Computed values

Calculations on the CoNi3Ge4(011) surface in Pm with r²SCAN (remark: on the first side of (011), next to Co and Ni) yield an energy of dissociatively adsorbed H2 with adjacent fragments, using the r²SCAN functional of -0.41 eV.
With r²SCAN, we obtain for the Co4SiP3(011) surface in Pm (remark: on the SiP side of (011), next to Co and Si) an energy of dissociatively adsorbed H2 with adjacent fragments, using the r²SCAN functional of -0.76 eV.
Calculations on the (110) surface of Mg2RhAgSb2 in I-42d with r²SCAN (remark: on (110), next to Rh) yield an energy of dissociatively adsorbed H2 with adjacent fragments, using the r²SCAN functional of -0.52 eV.
Calculations on the Th9In2As8(10-119) surface in R-3m with r²SCAN (remark: on (1 0 −1 19), next to In and Th) yield an energy of dissociatively adsorbed H2 with adjacent fragments, using the r²SCAN functional of -0.53 eV.
With r²SCAN, we obtain for the Ba5W4O15(0001) surface in P-3m1 (remark: on (0001), next to O) an energy of dissociatively adsorbed H2 with adjacent fragments, using the r²SCAN functional of 2.08 eV.
Calculations on the Ir4Ga8B(102) surface in I41/acd with r²SCAN (remark: on (102), next to Ir) yield an energy of dissociatively adsorbed H2 with adjacent fragments, using the r²SCAN functional of -0.78 eV.
With r²SCAN, we obtain for the Rh4Pd2Pt(0001) surface in R3m (remark: on the Pt side of (0001), next to Pt) an energy of dissociatively adsorbed H2 with adjacent fragments, using the r²SCAN functional of -0.51 eV and a transition-state (TS) energy for H2 splitting at the r2SCAN level of -0.01 eV.
With r²SCAN, we obtain for the Sm2Mg2NiCuBi4(001) surface in Pmm2 (remark: on the MgBi side of (001), next to Bi) an energy of dissociatively adsorbed H2 with adjacent fragments, using the r²SCAN functional of 1.31 eV.
With r²SCAN, we obtain for the Ti4PdZnGa10(221) surface in P4/mmm (remark: on (221), next to Ga, Ti and Zn) an energy of dissociatively adsorbed H2 with adjacent fragments, using the r²SCAN functional of -0.42 eV.
With r²SCAN, we obtain for the Ba13W10O39(0001) surface in R-3m (remark: on the second side of (0001), next to O) an energy of dissociatively adsorbed H2 with adjacent fragments, using the r²SCAN functional of 1.72 eV.
With r²SCAN, we obtain for the (011) surface of MgCoGa2 in Pnma (remark: on (011), next to Co) an energy of dissociatively adsorbed H2 with adjacent fragments, using the r²SCAN functional of -0.66 eV.
With r²SCAN, we obtain for the RuZnSn(001) surface in Cmcm (remark: on (001), next to Ru) an energy of dissociatively adsorbed H2 with adjacent fragments, using the r²SCAN functional of -1.16 eV.
With r²SCAN, we obtain for the (110) surface of RhPdIn2 in Fm-3m (remark: on (110), next to Pd and Rh) an energy of dissociatively adsorbed H2 with adjacent fragments, using the r²SCAN functional of -0.32 eV.
With r²SCAN, we obtain for the (114) surface of Mg8TiHg5Zn2 in Pmm2 (remark: on the second side of (114), next to Mg and Ti) an energy of dissociatively adsorbed H2 with adjacent fragments, using the r²SCAN functional of -0.58 eV.
With r²SCAN, we obtain for the Rh7PdZn6Te(001) surface in Pmm2 (remark: on the first side of (001), next to Rh) an energy of dissociatively adsorbed H2 with adjacent fragments, using the r²SCAN functional of -1.33 eV.
Calculations on the (100) surface of OsTaO6 in Fm-3m with r²SCAN (remark: on (100), next to O) yield an energy of dissociatively adsorbed H2 with adjacent fragments, using the r²SCAN functional of -1.80 eV.
Calculations on the Sr2LaTaO6(100) surface in P21/c with r²SCAN (remark: on (100), next to La and O) yield an energy of dissociatively adsorbed H2 with adjacent fragments, using the r²SCAN functional of -0.28 eV.
With r²SCAN, we obtain for the Ba2LaTaO6(010) surface in P21/c (remark: on (010), next to La and O) an energy of dissociatively adsorbed H2 with adjacent fragments, using the r²SCAN functional of -0.50 eV.
With r²SCAN, we obtain for the YbPtInGa(010) surface in Cmc21 (remark: on (010), next to Ga, In and Yb) an energy of dissociatively adsorbed H2 with adjacent fragments, using the r²SCAN functional of -0.42 eV.
Calculations on the In2Hf3S6(0001) surface in P-31m with r²SCAN (remark: on (0001), next to In) yield an energy of dissociatively adsorbed H2 with adjacent fragments, using the r²SCAN functional of 0.85 eV.
Calculations on the Mg8TiHg7(114) surface in P4/mmm with r²SCAN (remark: on (114), next to Mg and Ti) yield an energy of dissociatively adsorbed H2 with adjacent fragments, using the r²SCAN functional of -1.49 eV.
Calculations on the (100) surface of Se4N4 in C2/c with r²SCAN (remark: on (100), next to N and Se) yield an energy of dissociatively adsorbed H2 with adjacent fragments, using the r²SCAN functional of 1.09 eV.
Calculations on the (112) surface of La2MnHfO6 in P21/c with r²SCAN (remark: on (112), next to La, Mn and O) yield an energy of dissociatively adsorbed H2 with adjacent fragments, using the r²SCAN functional of -0.04 eV.
With r²SCAN, we obtain for the Sr2MnO3(012) surface in Pnma (remark: on (012), next to Mn) an energy of dissociatively adsorbed H2 with adjacent fragments, using the r²SCAN functional of 0.29 eV.
Calculations on the NiSn3As4(112) surface in I-42m with r²SCAN (remark: on the NiSn3 side of (112), next to Ni) yield an energy of dissociatively adsorbed H2 with adjacent fragments, using the r²SCAN functional of 0.32 eV.
With r²SCAN, we obtain for the Ba3NiO4(010) surface in Cmcm (remark: on (010), next to Ba and O) an energy of dissociatively adsorbed H2 with adjacent fragments, using the r²SCAN functional of -0.05 eV.
With r²SCAN, we obtain for the MgNi2Ge2(11-20) surface in P-3m1 (remark: on (11−20), next to Mg and Ni) an energy of dissociatively adsorbed H2 with adjacent fragments, using the r²SCAN functional of -0.24 eV.
Calculations on the PdPtSi2(011) surface in P21/m with r²SCAN (remark: on (011), next to Si) yield an energy of dissociatively adsorbed H2 with adjacent fragments, using the r²SCAN functional of -1.53 eV.
Calculations on the Ni3Ga3Al(110) surface in Ia-3d with r²SCAN (remark: on the Ni3Ga2Al2 side of (110), next to Al and Ni) yield an energy of dissociatively adsorbed H2 with adjacent fragments, using the r²SCAN functional of -0.74 eV.
Calculations on the (100) surface of MgRuAl2 in Fm-3m with r²SCAN (remark: on (100), next to Ru) yield an energy of dissociatively adsorbed H2 with adjacent fragments, using the r²SCAN functional of -0.38 eV.
Calculations on the Tm3Pd3Ga8(001) surface in Immm with r²SCAN (remark: on (001), nearest to Ga) yield an energy of dissociatively adsorbed H2 with adjacent fragments, using the r²SCAN functional of -0.62 eV.
With r²SCAN, we obtain for the ordered RhCd0.125Zn0.875Sb(111) surface in Fm-3m (remark: on the Zn side of (111), next to Rh and Zn) an energy of dissociatively adsorbed H2 with adjacent fragments, using the r²SCAN functional of -0.43 eV.